First-principles data

With DFT (PBE), we obtain for the (11-20) surface of MgHg2S2Se (space group P3m1) (4.3 Å film) an E$_{vac}$ − E$_{VBM}$ of 5.93 eV.